BaCaPb$_4$ (Pnma) by HSE06 (remark: doubtful: the cell and its end members may not have kept one structure) => energy of mixing from BaPb2 and CaPb2 in the Pnma structure 25.09 meV/atom